Computed values

* a-InGaZnO (In:Ga:Zn = 4:1:1), Ga atom (with a share of the trapped electrons; neighbours O at 1.88, 1.89 and 1.90 Å; nearest metal In at 2.73 Å; 1.61 Å from the defect) at an O vacancy (charge 0; the missing O was bonded to 2 In and 1 Ga; nearest metals Ga at 1.6 Å, In at 1.8 Å, In at 2.5 Å, In at 3.3 Å and In at 3.5 Å): HSE06 ΔSCF on r2SCAN geometries (remark: not checked against measurements; a learned potential made the glass) EB(Ga 2p) − ⟨EB(Ga 2p, defect-free film)⟩ -0.49 eV
* amorphous gallium zinc oxide with an atomic Ga:Zn ratio of 5:1, Ga atom (neighbours O at 1.77, 1.85, 1.89 and 1.94 Å; nearest metal Ga at 2.79 Å; 2.57 Å from the defect) at an O vacancy (charge +2; the missing O was bonded to 3 Ga; nearest metals Ga at 1.6 Å, Ga at 2.2 Å, Ga at 2.6 Å, Ga at 3.3 Å and Ga at 3.4 Å): LAK ΔSCF on r2SCAN geometries (remark: not checked against measurements; a learned potential made the glass; includes a lasting rearrangement of the glass; without the cell's charged background, about 0.2 eV higher per unit of positive charge) EB(Ga 2p) − ⟨EB(Ga 2p, defect-free film)⟩ 0.36 eV